Crystal & Space group & Theory & Calculated band gap E$_{g}$ [eV] \\
\hline
Cs$_{4}$SnS$_{4}$ & P4$_{2}$/nmc, tetragonal & r2SCAN+rVV10 & 2.86 \\
Ca$_{4}$GaAl$_{3}$ & Pmm2, orthorhombic & r2SCAN & 0.00 \\
CsUNbO$_{6}$ & P2$_{1}$/c, monoclinic & r2SCAN & 2.67 \\
K2CeUS4 & P2/m & HSE06 & 0.71 \\